Computed values

I₃NbSe (C2/c), Sb_Se, 1 in 8
functional: rVV10
remark: doubtful: it relaxed to a cell whose proportions differ from the given one's by over 8%
M_tot per cell: 1 μ_B
largest local spin magnetic moment μ_spin: 0.187 μ_B

MgCd4Zn3O8 (P3m1), neutral O interstitial, 48-atom cell, from the pure elements
functional: MACE-MPA-0 (machine-learned potential)
formation energy: 0.8 eV

Cu₂InMn (Fm3̄m), Re_Mn, 1 in 8
functional: PBEsol
density of states N(E) averaged over approximately EF ± 0.4 eV: 0.382 states/eV per atom
spin polarization near the Fermi level: -19.60 %
largest local spin magnetic moment μ_spin: 3.718 μ_B

Cl₂Cu₃Se₂ (I2₁3)
functional: PBEsol
density of states N(E) averaged over approximately EF ± 0.4 eV: 0.838 states/eV per atom